Computed values

Li2PbTcCl8 [P-1]; r2SCAN+rVV10; mean Bader charge (Li): 0.90 e; mean Bader charge (Pb): 1.37 e; mean Bader charge (Tc): 1.72 e; mean Bader charge (Cl): -0.61 e
Sr2Au6GaSn [Pmmn, #59]; r²SCAN; mean Bader charge (Sr): 1.49 e; mean Bader charge (Au): -0.65 e; mean Bader charge (Ga): 0.55 e; mean Bader charge (Sn): 0.33 e
C26H16F8P2 [P-1, #2]; r2SCAN+rVV10; mean Bader charge (C): 0.03 e; mean Bader charge (H): 0.08 e; mean Bader charge (P): 1.72 e; mean Bader charge (F): -0.69 e
Sr4Pd2In3 [C2/m]; r²SCAN; mean Bader charge (Sr): 1.21 e; mean Bader charge (Pd): -1.27 e; mean Bader charge (In): -0.77 e
Fr4Ca3H10 [I4/mmm, #139]; r²SCAN; mean Bader charge (Fr): 0.76 e; mean Bader charge (Ca): 1.52 e; mean Bader charge (H): -0.76 e
Sc5MgIn6 [Immm, #71]; r²SCAN; mean Bader charge (Sc): 1.28 e; mean Bader charge (Mg): 1.44 e; mean Bader charge (In): -1.31 e
La4Zr3O12 [P1]; r²SCAN; mean Bader charge (La): 2.13 e; mean Bader charge (Zr): 2.66 e; mean Bader charge (O): -1.37 e
Sc5Mg2NiPd2 [P4/mbm, #127]; r²SCAN; mean Bader charge (Sc): 1.33 e; mean Bader charge (Mg): 0.63 e; mean Bader charge (Ni): -2.59 e; mean Bader charge (Pd): -2.65 e